First-principles data

additional tungsten atom in the amorphous LaAlO$_{3}$ matrix, charge state +3, ground-state site in each structural model, averaged over models by r²SCAN (remark: a learned potential made the glass) => Q$_{B}$(W) 1.79 e, net spin magnetization 1 μ_B
Au [Fm$\bar{3}$m], W solute atom at an Au lattice site, coherent TB on (111), by r²SCAN => Bader charge on W at the site closest to the fault plane 1.18 e, nearest-neighbor distance of W on the site nearest the fault plane 2.872 Å, net atomic charge of W from Bader analysis, far from the fault 1.18 e, W nearest-neighbour distance far from the fault plane 2.863 Å, relaxation volume Ω$_{rel}$ in the bulk-like region distant from the fault -1.5 Å^3
clean W(110) surface, surface W atom (bonded to 10 W, and to Si of the adsorbate; level with the adsorbate-free surface's top heavy atom) beside intact adsorbed SiH2Cl2, surface coverage 0.88 nm⁻² by r²SCAN on r²SCAN+rVV10 geometries (remark: at best metastable, as a reacted form is lower) => ground-state partial charge on W from Bader analysis 0.06 e, q$_{Bader}$(W) with the core hole (hole charge included) -0.54 e
bare Ir(111), W atom (bonded to 5 Cl, and to 3 Ir of the surface) of intact adsorbed WCl5, coverage 0.98 per nm² by r²SCAN on r²SCAN+rVV10 geometries => ground-state partial charge on W from Bader analysis 1.81 e, q$_{Bader}$(W) with the core hole (hole charge included) 1.38 e, local spin moment m$_{s}$(W) in the ground state 0.65 μ_B, W local spin moment in the core-ionized state 0.74 μ_B, change in adsorbate Bader electron population from the ground state to the core-hole state (overestimates electron transfer) 1.20
additional tungsten atom in the amorphous Ta$_{39}$Al$_{14}$N$_{47}$ matrix, geometry-optimized from the largest cavities, site average by r²SCAN (remark: a learned potential made the glass) => q$_{Bader}$(W) at the energy minimum 1.12 e, V$_{Bader}$(W) at the energy minimum 14.4 Å^3, on-site magnetic moment of tungsten in its relaxed configuration 0 μ_B, d$_{min}$(W–X) at rest, X = any neighbouring atom 2.06 Å
2H-WSe$_{2}$ [P6$_{3}$/mmc], interstitial H atom next to a Mo dopant on a W site, 2H polytype, experimental lattice constants, charge state +1 by r²SCAN => atoms-in-molecules (AIM) charge of one tungsten atom 0.9 Å from the defect's center 1.17 e, q$_{Bader}$(Se) averaged over 4 atoms 2.3 Å from the defect center -0.50 e, q$_{Bader}$(Se) averaged over 4 atoms 3.3 Å from the defect center -0.50 e, atoms-in-molecules (AIM) charge of one tungsten atom 3.4 Å from the defect's center 1.16 e, atoms-in-molecules (AIM) charge of one tungsten atom 4.1 Å from the defect's center 1.16 e, q$_{Bader}$(Se) averaged over 4 atoms 4.7 Å from the defect center -0.51 e